With r2SCAN ΔSCF on r2SCAN+rVV10 geometries, we obtain for a surface Pd atom (bonded to 9 Pd, and to F of the adsorbate; level with the adsorbate-free surface's top heavy atom; one of 3 alike) beside the adsorbed product of the step WF6 → WF5* + F* on bare Pd(111) surface (coverage = 0.95/nm2) (remark: its lab check passed, but had no case like this; the product may have lower forms) a Pd 3d5/2 BE (vs. EF, one-point calibration to experiment) of 334.82 eV, an EB(Pd 3d5/2) − EB(substrate Pd 3d5/2) of -0.27 eV, an initial-state contribution to the substrate-referenced palladium 3d5/2 binding-energy shift of -0.25 eV and a core-hole screening contribution to the Pd 3d5/2 BE shift relative to the substrate signal of -0.02 eV.

Calculations on Si diffusion along the (11-23)[1-100] symmetric tilt grain boundary in hcp Ru with RPBE (remark: the same calculation in r2SCAN missed its lab check) yield a segregation energy from the energetically most favorable site in bulk ruthenium (negative if exothermic) of -0.97 eV.

With rev-vdW-DF2, we obtain for an ordered monolayer of the thiol C18H38S (R-SH → RS* + ½ H2, R = octadecyl) on clean aluminum (111) surface (surface density 4.84 molecules per nm², 1 in each cell) (remark: this kind of calculation missed its lab check) a monolayer thickness (top atom of the uncoated surface to top atom of the molecules, excluding H) of 21.2 angstrom.

Calculations on an O atom (bonded to 2 Ga and 1 Zn at 1.81 to 2.03 Å) in amorphous In-Ga-Zn oxide (In:Ga:Zn = 3:2:1) (defect-free, quenched sample 8) with LAK on r2SCAN geometries (remark: such values missed their lab check; a learned potential made the glass) yield a ¹⁷O quadrupole coupling constant (C_Q) of 4.85 MHz.